crystal	symmetry	system	theory	remark	result
Mn4Fe8Ru2Si4Bi5	Cmmm	-	r²SCAN	-	heat of formation 0.04 eV per atom
SrAlTaO5	C2/c, no. 15	-	HSE	-	calculated energy gap 5.52 eV
Ti2Nb2C3	C2/m	-	r²SCAN	-	cell volume per atom 12.1 Å³/atom
Sc9Zr10N20	R-3m, no. 166	-	r²SCAN	-	cell volume per atom 11.9 Å³/atom
LuHfTaO6	Pc	-	HSE	-	cell volume per atom 11.9 Å³/atom
Cd6SnSe8	F-43m, no. 216	-	HSE	-	calculated direct band gap 0.91 eV
Cu3Ti4Te8	P-3m1, no. 164	(20-21)-oriented surface	r²SCAN	-	surface energy σ 0.38 J/m^2
lithium aluminum disulfide	P-4m2, no. 115	-	r2SCAN+rVV10	-	calculated direct band gap 3.75 eV
RbY2Au4	I4/mmm	(001) surface	r²SCAN	-	electron work function 1.37 eV
PrAlO3	R-3c	O vacancy	r2SCAN, against HSE06's band edges	4f levels left out	thermal ionisation energy of the V_O donor to the conduction band 1.45 eV; depth of the defect's deepest level from the nearer band edge 1.93 eV
Ti2Pd5	C2/c, no. 15	(11-1)-oriented surface	r²SCAN	-	electron work function 4.09 eV
NaY2S3	C2/m, no. 12	(131)-oriented surface	r²SCAN	-	surface energy σ 0.57 J/m^2